## amorphous indium zinc oxide (1:1 In:Zn) with one O replaced by F, at an O site originally bonded to Zn at 1.86 Å, Zn at 1.88 Å, In at 2.07 Å, Fermi level at the conduction band minimum, against ½F2 and ½O2
HSE06 (relaxed in HSE06) results
remark: a learned potential made the glass; not checked against measurements; one site in one model
formation energy in charge state +1: -0.88 eV
formation energy in charge state -1: 0.28 eV

## reaction Mo((CH3)3CN)(NH)* → Mo((CH3)3CN)N* + H* on Mo/N-terminated β-Mo2N(001)
r2SCAN+rVV10//rev-vdW-DF2 results
remark: this method puts whole depositions too far uphill; the program warned about an electronic state
ΔE of reaction with adsorbates at infinite separation: 0.51 eV

## amorphous Al2O3 with 7.2 OH/nm², reaction O-H* + MoO2Cl2 → O-MoO2Cl* + HCl at a full inhibitor layer of butyltrihydroxysilane (bound by Si(nBu)(OH)3 + OH* → SiC4H11O3* + H2O; 3.6 per nm²), 1.11 nm² cell, gas at 10 Pa
transition-state theory on r2SCAN+rVV10 results
remark: not checked against measurements; from a constrained structure, not a true saddle; one patch of a glass that a learned potential made; the separated products may be too high; the slab has a lower form; with estimated vibrations
log10(net TOF / s⁻¹) at 250 °C, without competing reactions: -2.8
log10(net TOF / s⁻¹) at 400 °C, without competing reactions: -2.2
log10(net TOF / s⁻¹) at 550 °C, without competing reactions: -1.8

## IrSi in Pnma, stoichiometric crystal
r2SCAN + transition-state theory with r2SCAN vibrations results
remark: this method missed its lab check on diffusion in compounds; the perfect crystal would probably distort at 0 K; the crystal distorts easily, so it may depend on the cell; may not be converged with the cell's size; a lower path may exist
activation energy for net-transport (non-tracer) diffusion of whole formula units along the b axis at 300 °C: 3.78 eV
log10 Db of whole formula units (Db in cm²/s, net transport along b, not tracer) at 100 °C: -55.2
log10 Db of whole formula units (Db in cm²/s, net transport along b, not tracer) at 300 °C: -37.3
log10 Db of whole formula units (Db in cm²/s, net transport along b, not tracer) at 400 °C: -32.4
D0 for net transport of whole formula units (not tracer), ∥ b: 9e-05 cm²/s
activation volume of the effective mass-transport diffusion coefficient of complete formula units, non-tracer, ∥ b: 0.35 atomic volumes

## a free-standing (112) film of 7 cation layers cut from tetragonal (P42/nmc) ZrO2, indexed on a 3.6 × 3.6 × 5.2 Å cell, bare
r2SCAN+rVV10 results
remark: not checked against measurements
ECoN in cation layer 1 from the surface (mean of both sides): 5.2
ECoN in cation layer 2 from the surface (mean of both sides): 6.1
ECoN in cation layer 3 from the surface (mean of both sides): 7.4
ECoN in cation layer 4 from the surface (mean of both sides): 6.0

## isolated neutral P–Hg diatomic system, lowest electronic state found, spin-unrestricted
scalar-relativistic r2SCAN results
net number of unpaired spins at a separation of 0.6 Å: 1
net number of unpaired spins at a separation of 0.7 Å: 1
net number of unpaired spins at a separation of 0.8 Å: 1
net number of unpaired spins at a separation of 0.9 Å: 1
net number of unpaired spins at a separation of 1 Å: 1
net number of unpaired spins at a separation of 1.1 Å: 1

## bare Ru(0001), (benzene)(1,3-cyclohexadiene)ruthenium adsorbed on a full inhibitor layer of acetylacetone (enol) (bound by Hacac → C5H7O2* + ½ H2; 2.5 per nm²), 1.57 nm² cell
transition-state theory on r2SCAN+rVV10 results
remark: not checked against measurements; with estimated vibrations
activation energy for molecular desorption from the Arrhenius equation at 250 °C: 0.77 eV
log10 A (s⁻¹), molecular desorption, 250 °C: 17.9
common logarithm of k_des in s⁻¹ for the molecularly adsorbed species leaving intact at 150 °C: 8.7
common logarithm of k_des in s⁻¹ for the molecularly adsorbed species leaving intact at 250 °C: 10.5
common logarithm of k_des in s⁻¹ for the molecularly adsorbed species leaving intact at 350 °C: 11.7

## gaseous GaMe2(CF3)⁺, doublet, cation of: dimethyl(trifluoromethyl)gallium
ωB97X-D3(BJ) results
zero point energy (ZPE): 2.340 eV

## CH3OH adsorbed on Ni(111)
optB88-vdW//rev-vdW-DF2 results
remark: the same calculation in rev-vdW-DF2 missed its lab check on binding energies
free energy of adsorption with harmonic vibrational contributions at 200 °C and 10 Pa: 0.53 eV
free energy of adsorption with harmonic vibrational contributions at 300 °C and 10 Pa: 0.76 eV
free energy of adsorption with harmonic vibrational contributions at 400 °C and 10 Pa: 0.99 eV

## surface reaction RhF6* → RhF5* + F* on the Si-terminated MnP-type RhSi(011) surface (axes b < a < c)
harmonic transition-state theory on RPBE//rev-vdW-DF2 results
remark: it probably has a faster way to split
log10(k1/s⁻¹), forward step, T = 200 °C: 10.3
log10(k1/s⁻¹), forward step, T = 300 °C: 10.7
log10(k1/s⁻¹), forward step, T = 400 °C: 11.1
300 °C reverse rate constant per site at unit coverages, log10(k/s⁻¹): -10.0
log10 of the reactive uptake coefficient per gas-surface collision at T = 300 °C: 0.0

## a-InGaZnO4 at a low density of 5.53 g/cm³, O atom (bonded to 1 In, 1 Ga and 1 Zn; 2.90 Å from the defect) at interstitial H (charge -1; as H on metal; nearest metals In at 1.8 Å, In at 2.0 Å, In at 3.3 Å, Zn at 3.4 Å and Ga at 3.4 Å)
r²SCAN results
remark: not checked against measurements; a learned potential made the glass; usually not the lowest form at this charge; without the cell's charged background, about 0.2 eV higher per unit of positive charge; with the core hole its sign may differ
initial-state O 1s core-level binding energy shift relative to the O average in the defect-free film: -0.01 eV
O 1s binding energy shift without final-state effects, relative to the same atom in the absence of the defect: 0.02 eV

## Si(100)-(2×1) slab fully F-capped at the dimers, one F per dimer atom, etch step (*Si)2(*SiF)Si• + Cl2(g) → (*Si)2(*SiF)SiCl + Cl(g) (the dangling bond taking Cl from Cl2), 1.18 nm² cell
RPBE//r2SCAN+rVV10 results
remark: not checked against measurements; other bonds change too; the path was followed in a higher electronic state
E_des(product): 1.35 eV

## isolated W atom on defective free-standing ML 1T-PtSe2 (one V_Se, upper Se sublayer), where it lands from below
r2SCAN+rVV10 results
remark: this method missed its lab check
signed height from the midplane of the layer, positive above: -1.97 Å

## PO_ads → O_ads + P_ads on NiSi(111), Ni/Si-terminated
optB88-vdW//rev-vdW-DF2 results
remark: the same calculation in rev-vdW-DF2 missed its lab check; no saddle, as the path falls straight to the products
proposed-path barrier height above the adsorbed initial state: 0.29 eV

## electron-attachment-induced cleavage of vapor-phase CrOBr2 into neutral CrOBr and the atomic bromine anion
PBE0-D3(BJ)//ωB97X-D3(BJ) results
remark: not checked against measurements
0 K thermochemical limit for the reaction: -0.27 eV

## wurtzite-type AlN with beryllium substituted on 25% and silicon on 25% of the cation sites, stress-free, one quasi-random Al24Be12Si12N48 cell
HSE results
remark: the same calculation in r2SCAN+rVV10 missed its lab check
k_t²: 3.4 %

## the gas-phase dissociative ionization e⁻ + InMe2Ph → InMe2⁺ + Ph + 2 e⁻
PBE0-D3(BJ)//ωB97X-D3(BJ) results
remark: not checked against measurements
0 K thermochemical limit for the reaction: 8.86 eV

## 4H-SiC, As_Si–V_C, on the hexagonal site of C and the hexagonal site of Si, net spin 0 μB at charge +1 and 1 μB at charge 0
HSE results
ΔQ (+1/0): 1.87 amu^½ Å
largest single-atom relaxation between charge states +1 and 0: 0.21 Å

## polar orthorhombic (Pca21) Hf0.5Zr0.5O2 with Y on 6.25% of the cation sites, compensating vacancies on 1.56% of the O sites and uncompensated vacancies on 1.56% of the O sites, stress-free, one quasi-random Hf15Zr15Y2O62 cell
r2SCAN+rVV10 results
remark: not checked against measurements
mean static relative permittivity at constant strain: 23.2
average high-frequency dielectric constant ε∞: 5.05
ε11^S (static, a = long axis): 20.1
static dielectric tensor component ε22 at constant strain: 24.2
clamped static relative permittivity along the polar axis c: 25.3

## isolated neutral S–Nb diatomic system, lowest electronic state found, head-on collision, by centre-of-mass energy
scalar-relativistic Hartree-Fock results
remark: not checked against measurements
internuclear separation at closest approach for E = 1 eV: 1.763 Å
internuclear separation at closest approach for E = 3 eV: 1.688 Å
internuclear separation at closest approach for E = 10 eV: 1.531 Å
internuclear separation at closest approach for E = 30 eV: 1.315 Å
internuclear separation at closest approach for E = 100 eV: 1.038 Å
internuclear separation at closest approach for E = 300 eV: 0.788 Å

## B1 Rh6 Ti2 in Fm-3m, No. 225, r2SCAN structure
HSE06 + Boltzmann transport with a constant relaxation time results
remark: the same calculation in r2SCAN missed its lab check on Hall coefficients for a constant mean free path
initial slope dρ_H/dB of the ordinary Hall resistivity at 295 K (negative if electron-like): 2.38 ×10⁻¹⁰ m³/C

## amorphous indium zinc oxide (5:1 In:Zn) with one O replaced by Cl, at an O site originally bonded to In at 2.04 Å, In at 2.07 Å, In at 2.11 Å, Fermi level at the conduction band minimum, against ½Cl2 and ½O2
HSE06 (relaxed in HSE06) results
remark: a learned potential made the glass; not checked against measurements; one site in one model
formation energy in charge state +1: 1.05 eV
formation energy in charge state -1: 4.47 eV

## the gas-phase dissociation MnO2F → MnOF + O
PBE0-D3(BJ)//ωB97X-D3(BJ) results
remark: not checked against measurements; a ground state's spin is unsure
0 K bond dissociation energy: 3.33 eV

## beta-Ga2O3 in C2/m, No. 12, V_Ga defect, charge -1, spin 1, on the Ga site with 4 O at a mean 1.84 Å, about C2h symmetry, nucleus: Ga with 4 O at 1.82 to 1.86 Å, 4.28 Å from the atom with the most spin, mean of 2 alike
HSE results
remark: the isotropic part lacks core polarization
smallest-magnitude principal value of the ⁶⁹Ga hyperfine tensor: -1.69 MHz
⁶⁹Ga A-tensor eigenvalue of intermediate magnitude: -2.17 MHz
largest-magnitude principal value of the ⁶⁹Ga hyperfine tensor: -2.27 MHz

## ring-C6 adsorbed on Al-terminated RuAl(100), ring-C6: a ring of bare carbon atoms
rev-vdW-DF2 results
Bader charge on the adsorbate (net): -2.99 e
ΔΦ_ads at an area of 1.07 nm² per adsorbate: 0.82 eV
highest unscaled harmonic adsorbate frequency ω_max: 1755 cm⁻¹

## amorphous In-Ga-Zn oxide (In:Ga:Zn = 10:1:1), In atom (with a share of the trapped electrons; neighbours O at 2.09, 2.15, 2.34 and 2.37 Å; nearest metal Zn at 3.14 Å; 1.75 Å from the defect) at an O vacancy (charge 0; the missing O was bonded to 2 In and 1 Zn; nearest metals In at 1.7 Å, In at 1.9 Å, Zn at 2.1 Å, In at 3.4 Å and In at 3.5 Å)
r²SCAN results
remark: a learned potential made the glass; it may ionize in a larger cell
change in s-orbital occupation in the atomic sphere relative to the same atom in the defect-free structure: 0.10

## polar orthorhombic (Pca21) ZrO2 with Ca on 6.25% of the cation sites and W on 6.25% of the cation sites, stress-free, one quasi-random Zr28Ca2W2O64 cell, single domain, axis 1 the long one and 3 along the polarization as counted from fluorite
r2SCAN+rVV10 results
remark: not checked against measurements
d33 piezoelectric coefficient: -3.1 pm/V
d31 piezoelectric coefficient: -4.2 pm/V
d32 piezoelectric coefficient: -2.9 pm/V
d15 piezoelectric coefficient: -3.4 pm/V
d24 piezoelectric coefficient: 9.4 pm/V
thin-film piezoelectric coefficient d33,f along c, substrate-clamped: -5.23 pm/V

## zinc-blende Si0.5Ge0.5 in F-43m, No. 216, C_Si–V_Si, an ordered alloy, charge +1, spin 1/2, about Cs symmetry, nucleus: C with 4 Ge at 2.07 to 2.09 Å, part of the defect, 2.07 Å from the atom with the most spin
HSE results
remark: sensitive to the k-mesh
smallest-magnitude principal value of the ¹³C hyperfine tensor: 21.9 MHz
principal ¹³C hyperfine coupling constant of intermediate magnitude: 22.7 MHz
¹³C hyperfine principal value Azz (largest in magnitude): 37.8 MHz
core-polarization contribution to the ¹³C isotropic hyperfine coupling constant: -5.04 MHz

## dried a-SiO2 slab with a free OH coverage of 1.4 nm⁻² and strained Si exposed at the surface, C atom (bonded to 2 H, C and Si) of intact adsorbed Si(nPr)(OMe)3, coverage 0.69 per nm²
r2SCAN+rVV10 results
remark: one small patch, and a learned potential made the glass; the surface is metastable, as it has a lower form
bond length d(C-H): 1.10 Å
d(C–C): 1.53 Å
bond length d(C-Si): 1.85 Å
height above the topmost non-hydrogen atom of the adsorbate-free surface: 2.2 Å

## wurtzite ZnO in P6_3mc, No. 186, Al_Zn–V_Zn, charge +1, spin 1, about Cs symmetry, nucleus: Zn with 4 O at 1.93 to 2.01 Å, 2.01 Å from the atom with the most spin, mean of 2 alike
HSE results
remark: the isotropic part lacks core polarization
isotropic hyperfine coupling constant of ⁶⁷Zn: -8.94 MHz
⁶⁷Zn anisotropic hyperfine constant b (A∥ = a + 2b): 1.08 MHz

## gaseous TiCl2Br⁻, triplet, anion of: bromodichlorotitanium
ωB97X-D3(BJ) results
minimum Ti–Cl distance between central atom and ligand: 2.327 Å
max. central atom-ligand distance d(Ti-Cl): 2.340 Å
interatomic distance d(Ti-Br): 2.506 Å
smallest bromine–titanium–chlorine angle: 113 °
maximum Br-Ti-Cl angle: 123 °
Cl–Ti–Cl angle: 125 °

## gas-phase reaction ScEt3 → ScEt2 + Et
ωB97M-V//PBE0-D3(BJ) results
remark: not checked against measurements
enthalpy of bond dissociation at 298 K: 286.5 kJ/mol
reaction Gibbs free energy at 298 K and 1 bar: 232 kJ/mol
reaction Gibbs free energy at 500 K and 1 bar: 194 kJ/mol
reaction Gibbs free energy at 700 K and 1 bar: 157 kJ/mol